[LDA] perovskite BaTiO₃:K,Nb with 4 K_Ba and 4 Nb_Ti per 8 formula units, SQS (one configuration), zero-stress relaxation, monoclinic Cc, pseudocubic a ≤ b ≤ c, single domain at 0 K, constant strain (clamped) (remark: the same calculation in r2SCAN+rVV10 missed its lab check; the field probably drives it into or near another form; the cell is polar, so this may be a frozen ferroelectric's response): relative permittivity εr in the c direction from the D–E chord between ±1 MV/cm = 129, ΔPc at 1 MV/cm (E ∥ c, stiffer sense) = 6.59 μC/cm2, dielectric energy density at 1 MV/cm along the stiffer of the ±c directions = 2.99 J/cm³, polarization change ΔP from 0 to 1 MV/cm along the softer of the ±c directions = 16.02 μC/cm2, volumetric energy density stored on charging to 1 MV/cm along c with the softer bias polarity = 7.93 J/cm³